Calculated properties

At the LAK on r²SCAN geometries level, a Zn atom (bonded to 4 O; 3.07 Å from the defect) at an O vacancy holding one H (charge -1; as H on metal; the missing O was bonded to 2 In and 2 Zn; nearest metals Zn at 1.6 Å, Zn at 2.2 Å, In at 2.3 Å, In at 2.6 Å and Zn at 3.1 Å) in amorphous InGaZnO4 (remark: such values missed their lab check; a learned potential made the glass; it may ionize in a larger cell; metals trap two of the electrons, and in HSE06 such forms are almost never as stable as charge +1; includes a lasting rearrangement of the glass) shows a C_Q (e²qQ/h) of ⁶⁷Zn of 25.1 MHz.